Calculated properties

| Crystal | Symmetry | Theory | Remark | Result | experiment |
|---|---|---|---|---|---|
| AgRuY2 | Fm-3m | r2SCAN meta-GGA | - | elastic constant C11 142 GPa; elastic constant C12 73.6 GPa; elastic constant C44 35.5 GPa | - |
| W3MoSe2S6 | P-6m2 | r2SCAN+rVV10 | - | mean net atomic charge of W from Bader analysis 1.35 e; mean net atomic charge of Mo from Bader analysis 1.32 e; mean net atomic charge of Se from Bader analysis -0.56 e; mean net atomic charge of S from Bader analysis -0.71 e | - |
| LiMnPO4 | Pnma | r2SCAN+U | - | TN 30 K; magnetic transition temperature (MFA) 45 K; Weiss constant θ -55 K; magnon bandwidth W 5.0 meV; spin-wave velocity vsw (maximum) 2.1 km/s; smallest spin wave velocity 1.4 km/s | Néel temperature 34.85 K, Curie-Weiss temperature -80 K (orthorhombic) |
| Ca3Cu2Pt7 | R-3m | r2SCAN meta-GGA | - | worst-axis ρ0λ 25.2 ×10⁻¹⁶ Ω m² | - |
| K4MnNp3O12 | Im-3m | r2SCAN meta-GGA | - | electron density-of-states effective mass 5.0 mₑ; effective density of states in the conduction band at room temperature 2.8e+20 cm⁻³; energy of the next same-spin conduction band above the lowest conduction band 0.00 eV; hole effective mass mh* 13 mₑ; mdh* 13 mₑ; effective DOS Nv (T = 300 K) 1.2e+21 cm⁻³ | - |
| EuGaRu | P4/nmm | r2SCAN meta-GGA | - | formation energy -0.42 eV per atom | - |
| Br6KLiPb2 | R3 | r2SCAN shifted to the HSE06 gap+SOC | - | zero-frequency electronic refractive index 2.08; optical dielectric constant 4.34; refractive index at a wavelength of 589 nm 2.23; birefringence Δn at long wavelengths 0.018; birefringence Δn at 589 nm 0.020; direct-transition absorption onset at α = 1 × 10⁴ cm⁻¹ 2.67 eV | - |
| FeHf4Zn3 | P4/mmm | r2SCAN meta-GGA | - | bulk modulus 127 GPa | - |
| Al3RuSc3Sn2 | P-62m | r2SCAN meta-GGA | - | mean net atomic charge of Sc from Bader analysis 1.52 e; mean net atomic charge of Ru from Bader analysis -3.89 e; mean net atomic charge of Al from Bader analysis 1.23 e; mean net atomic charge of Sn from Bader analysis -2.17 e | - |
| Mo5SnTa6 | Immm | r2SCAN meta-GGA | - | bare Drude plasma energy 3.68 eV; smallest principal Drude plasma energy ħω_p 3.59 eV; lowest bulk plasmon energy 22.18 eV; solar absorptance of an opaque sample 40 %; visible light transmittance of a 10 nm film 17 %; spectral extent of optical hyperbolicity 0.00 eV | - |
| AgInLa | Imm2 | r2SCAN meta-GGA | - | bare Drude plasma energy 2.37 eV; smallest principal Drude plasma energy ħω_p 2.22 eV; lowest bulk plasmon energy 11.39 eV; plasmonic figure of merit −ε′/ε″ at 633 nm 0.17; solar absorptance of an opaque sample 44 %; visible light transmittance of a 10 nm film 27 % | - |
| La4Mg3In | R-3m | r2SCAN meta-GGA | - | bulk modulus 37 GPa | - |
| BiO4Sc | P2/c | r2SCAN meta-GGA | - | number of 6s electrons per bismuth atom in filled states 1.0; mean energy of the filled bismuth 6s states measured from the valence band edge -8.59 eV; number of 6p electrons per bismuth atom in filled states 1.1; mean energy of the filled bismuth 6p states measured from the valence band edge -3.89 eV; number of 3d electrons per scandium atom in filled states 1.1; mean energy of the filled scandium 3d states measured from the valence band edge -2.33 eV | - |
| Si5H8Cl4 | I-4 | r2SCAN+rVV10 | - | average Bader volume of Si 11.7 Å3; average Bader volume of H 12.2 Å3; average Bader volume of Cl 31.0 Å3 | - |
| CaMg2Y | P4/mmm | r2SCAN meta-GGA | metallic, and in good metals electrons carry most of the heat | bulk-to-shear modulus ratio 1.61; longitudinal speed of sound 5.01 km/s; transverse sound velocity 2.92 km/s; average sound velocity 3.24 km/s; Debye temperature TD 312 K; κph,min 0.63 W/m-K | - |
| BaPbS4Sr2 | Imma | r2SCAN+rVV10 | - | mean energy of the filled sulfur 3p states measured from the valence band edge -1.30 eV | - |
| LaAmN2 | R-3m | r2SCAN meta-GGA | - | cell volume per atom 16.9 Å³ per atom | - |
| CaSc5 | Cm | r2SCAN meta-GGA | - | cell volume per atom 27.0 Å³ per atom | - |
| BCrV | Pnma | r2SCAN meta-GGA | - | bare Drude plasma energy 3.39 eV; smallest principal Drude plasma energy ħω_p 2.93 eV; lowest bulk plasmon energy 23.70 eV; solar absorptance of an opaque sample 41 %; visible light transmittance of a 10 nm film 17 %; spectral extent of optical hyperbolicity 0.00 eV | - |
| BGaRh3 | P63/mmc | r2SCAN meta-GGA | - | shortest Rh–B bond length 2.06 Å; shortest Rh–Ga bond length 2.80 Å | - |
| Ag4MgZn2 | I4/mmm | r2SCAN meta-GGA | - | imaginary part of the interband dielectric function at 0.5 eV 56; imaginary part of the interband dielectric function at 0.75 eV 48; imaginary part of the interband dielectric function at 1 eV 30; imaginary part of the interband dielectric function at 1.25 eV 26; imaginary part of the interband dielectric function at 1.5 eV 27; imaginary part of the interband dielectric function at 2 eV 15 | - |
| BC2Hf4 | Cmcm | r2SCAN meta-GGA | - | number of 5d electrons per hafnium atom in filled states 2.9; occupied Hf 5d band centre relative to EF -2.83 eV; number of 2p electrons per boron atom in filled states 2.7; occupied B 2p band centre relative to EF -2.18 eV; number of 2p electrons per carbon atom in filled states 3.3; occupied C 2p band centre relative to EF -3.31 eV | - |
| Br4PbV | C2/m | r2SCAN+U+rVV10 | - | μ_0M_s 0.19 T | - |
| NaNpO3 | Cc | r2SCAN meta-GGA | - | effective DOS Nv (T = 300 K) 4.2e+20 cm⁻³; energy offset ΔE to the next same-spin valence band 0.14 eV; separation of the valence-band edges of the two spin channels 1.71 eV | - |
| ZrSeS | P21/m | r2SCAN+rVV10 | - | elastic constant C44 10.3 GPa; elastic constant C55 9.7 GPa; elastic constant C66 50.4 GPa; elastic constant C15 2.7 GPa; elastic constant C25 -2.6 GPa; elastic constant C35 0.9 GPa | - |
| C2NO3Sc6 | C2/m | r2SCAN meta-GGA | - | formation energy -2.37 eV per atom | - |
| B4H16U | Cmcm | r2SCAN+rVV10 shifted to the HSE06 gap | - | index of refraction along a at a wavelength of 589 nm 1.79; index of refraction for b-polarized light (589 nm) 1.85; refractive index n in the crystallographic c direction at λ = 589 nm 1.81 | - |
| Ag4Cl5 | P-1 | r2SCAN+rVV10 | - | number of 4d electrons per silver atom in filled states 9.8; occupied Ag 4d band centre relative to EF -2.63 eV; number of 3p electrons per chlorine atom in filled states 5.5; occupied Cl 3p band centre relative to EF -3.15 eV | - |
| Al3Ge2RhScY2 | Amm2 | r2SCAN meta-GGA | - | plasma frequency 2.68 eV; root mean square (RMS) electron velocity on the Fermi surface 4.32 ×10⁵ m/s; resistivity–mean free path product (ρλ) 30.8 ×10⁻¹⁶ Ω m²; lowest plasma frequency ωp 2.52 eV; ωp,max 2.96 eV; figure of merit ρλ along the optimal transport axis 23.7 ×10⁻¹⁶ Ω m² | - |
| HgC4N2H4Cl2 | Imma | r2SCAN+rVV10 | - | conduction-band effective mass along a 2.0 mₑ; electron effective mass along the b axis 2.2 mₑ; electron mass parallel to the c-axis 18 mₑ | - |
| H3LiSe2 | C2/m | HSE06 hybrid DFT | - | theoretical bandgap 4.23 eV | - |
| NbPdSi | P21/m | r2SCAN meta-GGA | - | plasma frequency 2.03 eV; root mean square (RMS) electron velocity on the Fermi surface 2.20 ×10⁵ m/s; resistivity–mean free path product (ρλ) 28.4 ×10⁻¹⁶ Ω m²; lowest plasma frequency ωp 1.76 eV; ωp,max 2.20 eV; figure of merit ρλ along the optimal transport axis 23.3 ×10⁻¹⁶ Ω m² | - |